Computed values

delafossite YCuO2 in R-3m, Hf substituting for Cu, 1 in 7 by DFT (PBEsol) → net spin magnetisation per cell 1 μB, maximum local spin moment 0.138 μB
BiSF in Pnma, Sn incorporated on the Bi sublattice, 1 in 8 by r2SCAN+D3(BJ) → net spin magnetisation per cell 1 μB, maximum local spin moment 0.189 μB
palmierite-type Nb₂Ba₃O₈, Cs incorporated on the Ba sublattice (4-fold site), 1 in 6 by r2SCAN meta-GGA → net spin magnetisation per cell 1 μB, maximum local spin moment 0.119 μB
GaAl2BN4 in I-4, Sn substituting for Ga, 1 in 5 by DFT (PBEsol) (remark: doubtful) → net spin magnetisation per cell 0.327 μB, maximum local spin moment 0.006 μB
MnK₂H₆ in Fm-3m, Re incorporated on the Mn sublattice, 1 in 4 by DFT (PBEsol) → net spin magnetisation per cell 10 μB, maximum local spin moment 2.469 μB
NbCu₃S₃Se in R3m, Co incorporated on the Cu sublattice, 1 in 12 by WC → net spin magnetisation per cell 2 μB, maximum local spin moment 1.691 μB
Cd5HgTe6 in R3, neutral Cd vacancy (site 2 of 3), 24-atom cell by r2SCAN meta-GGA (remark: doubtful: the moment doesn't fit the electron count, so bands are partly filled on this k-mesh) → net spin magnetisation per cell 1.19 μB, maximum local spin moment 0.153 μB
SnAg₂MgSe₄ in I-42m, As incorporated on the Se sublattice, 5% As by DFT (PBEsol) → net spin magnetisation per cell 0.980 μB, maximum local spin moment 0.224 μB
Al₂ScCNO in R-3m, Ti incorporated on the Sc sublattice (next to 6 C), 1 in 6 by r2SCAN+rVV10 (remark: doubtful) → net spin magnetisation per cell 0.361 μB, maximum local spin moment 0.145 μB
Al₄Cu₅Ni in P3m1, Sn incorporated on the Al sublattice (site 1 of 4), 25% Sn by r2SCAN meta-GGA (remark: doubtful) → net spin magnetisation per cell 0.534 μB, maximum local spin moment 0.610 μB
CdLaCsTe₃ in Cmcm, neutral La-on-Cd antisite, 36-atom cell by DFT (PBEsol) → net spin magnetisation per cell 1 μB, maximum local spin moment 0.215 μB
Al₂MgO₄ spinel, Zn incorporated on the Al sublattice, 1 in 16 by r2SCAN meta-GGA → net spin magnetisation per cell 1 μB, maximum local spin moment 0.155 μB
Fe₂Cs₂TeI₇ in P1, close pair by DFT (PBEsol) (remark: not the ground state) → net spin magnetisation per cell 20 μB, maximum local spin moment 3.549 μB, defect–defect interaction energy (negative if attractive) -0.736 eV
pyrochlore Ti₂Gd₂O₇, Eu incorporated on the Gd sublattice, 1 in 8 by r2SCAN meta-GGA → net spin magnetisation per cell 55 μB, maximum local spin moment 6.744 μB
Mo₂W₂S₅Te₃ in P3m1, neutral Te vacancy (site 1 of 3), 48-atom cell by DFT-LDA → net spin magnetisation per cell 0.003 μB, maximum local spin moment 0.000 μB
double perovskite WCoCa₂O₆, neutral Co vacancy, 40-atom cell by r2SCAN meta-GGA → net spin magnetisation per cell 11 μB, maximum local spin moment 3.001 μB
Al₃GaIn₃P₇ in Cm, neutral P vacancy (site 7 of 7), 42-atom cell by r2SCAN+rVV10 (remark: doubtful: the moment doesn't fit the electron count, so bands are partly filled on this k-mesh) → net spin magnetisation per cell 0.797 μB, maximum local spin moment 0.058 μB
Ta₂SrBa₃O₉ in P-3m1, Re incorporated on the Ta sublattice, 1 in 4 by PBEsol+SOC → net spin magnetisation per cell 1.901 μB, maximum local spin moment 1.219 μB, maximum absolute m_orb over all atomic sites 0.246 μB
VTiO₃ in R-3, Co incorporated on the Ti sublattice, 1 in 8 by vdW-DF-cx (remark: doubtful: the moment doesn't fit the electron count, so bands are partly filled on this k-mesh) → net spin magnetisation per cell 2.215 μB, maximum local spin moment 1.957 μB
Fr2AgInCl6 in Fm-3m, O substituting for Cl, 1 in 24 by HSE06 hybrid DFT → net spin magnetisation per cell 1 μB
MgVF6 in R-3, S substituting for F, 1 in 24 by HISS → net spin magnetisation per cell 3 μB, maximum local spin moment 0.854 μB
ScGeNbO6 in P42nm, neutral Ge-on-Nb antisite, 36-atom cell by DFT-LDA (remark: doubtful) → net spin magnetisation per cell 0.110 μB, maximum local spin moment 0.019 μB
Al₂GaInS₆ in R3, Sn incorporated on the Al sublattice (site 1 of 2), 1 in 6 by r2SCAN meta-GGA (remark: doubtful: the moment doesn't fit the electron count, so bands are partly filled on this k-mesh) → net spin magnetisation per cell 0.875 μB, maximum local spin moment 0.203 μB
SnGe₂Si₅ in Pmm2, neutral Ge vacancy (site 1 of 2), 32-atom cell by r2SCAN meta-GGA → net spin magnetisation per cell 0.067 μB, maximum local spin moment 0.013 μB
TiZr₂GeO₈ in I-4, neutral Zr self-interstitial, 24-atom cell by r2SCAN+D3(BJ) → net spin magnetisation per cell 0.000 μB, maximum local spin moment 0.732 μB
alpha-GeTe in R3m, Cr substituting for Ge, 3.7% Cr by DFT (PBEsol) → net spin magnetisation per cell 4 μB, maximum local spin moment 3.604 μB
monoclinic Ga₂Se₃, Ni incorporated on the Ga sublattice (site 2 of 2), 1 in 12 by r2SCAN+rVV10 → net spin magnetisation per cell 3 μB, maximum local spin moment 1.423 μB
ScMnAsO in P4/nmm, neutral Sc interstitial, 32-atom cell by HSE06 hybrid DFT (remark: doubtful) → net spin magnetisation per cell 34.62 μB
Al₃InP₃Sb in R3m, neutral Al vacancy (next to 1 P and 3 Sb), 32-atom cell by PBEsol+SOC (remark: doubtful) → net spin magnetisation per cell 0.975 μB
BiO2 in P-1, Pd substituting for Bi (6-fold site), 1 in 12 by r2SCAN meta-GGA → net spin magnetisation per cell 1 μB, maximum local spin moment 0.204 μB
Al₄InSb₅ in I-4m2, neutral Al-on-Sb antisite (site 3 of 3), 30-atom cell by SOGGA (remark: doubtful) → net spin magnetisation per cell 0.257 μB, maximum local spin moment 0.018 μB
SnGe2SiSe8 in P2, Sb substituting for Se (next to 1 Si and 1 Sn), 1 in 16 by TASK → net spin magnetisation per cell 1 μB, maximum local spin moment 0.382 μB